r2SCAN meta-GGA predicts that Mg2MoCo5B2 (magnesium molybdenum cobalt boride) (P4/mbm) has a magnetic moment of 0.0 μ_B/atom.
r2SCAN+U+rVV10 predicts that TlFeCl3 (thallium iron chloride) (C2/c) has a magnetic moment of 0.0 μ_B/atom.
r2SCAN meta-GGA gives ZrMnAl5 (P4/mmm) a magnetic moment of 0.0 μ_B/atom.
r2SCAN meta-GGA gives BiMn2GaS6 (bismuth manganese gallium sulfide) (P2_1/m) a magnetic moment of 0.0 μ_B/atom.